According to TPSS, ordered Nb0.5Ta0.5 (P4/mmm) has a mean atomic volume of 18.4 Å3/atom.
At the PBEsol+D3(BJ) level, ordered ZnIn0.5Al1.5O4 (Cm) (+2% uniaxial strain along [100]) shows a mean atomic volume of 10.5 Å3/atom.